First-principles data

[LAK on r²SCAN geometries] melt-quenched amorphous InGaZnO4 (quench rate 3 K/ps), O atom (bonded to 1 Ga and 2 Zn; 2.41 Å from the defect) at an O vacancy holding one H (charge -1; as H on metal; the missing O was bonded to 2 In and 1 Ga; nearest metals Ga at 1.5 Å, In at 1.8 Å, In at 2.3 Å, Zn at 3.1 Å and Zn at 3.2 Å) (remark: such values missed their lab check; a learned potential made the glass; it may ionize in a larger cell; metals trap two of the electrons, and in HSE06 such forms are almost never as stable as charge +1): quadrupole coupling C_Q of ¹⁷O = 4.70 MHz